DFT results

According to DFT-HSE06, Ag2CdGeO4 (I-4) has a theoretical direct gap Eg^dir of 1.58 eV.
According to r²SCAN+rVV10, ordered GeSe0.5S0.5 (Pmc2_1) has a bulk modulus B of 30 GPa.